DFT-LDA predicts that AgNi4Zr in F-43m (-1.2% isotropic strain within the (001) plane) has a V/N of 12.2 Å³ per atom. HSE gives CuAsS in P-3m1 (-2.4% isotropic strain within the (10-10) plane) (remark: without LO-TO splitting) a highest phonon wavenumber at q = 0 (without LO–TO splitting) of 466 cm^-1. r2SCAN+SOC gives Ta2Au2In in I4/mmm (remark: doubtful: it includes the strain energy of another functional's geometry) an enthalpy of formation of -0.02 eV/atom. HSE gives La6SbPSe4 in C2/m a calculated VBM–CBM gap of 0.00 eV.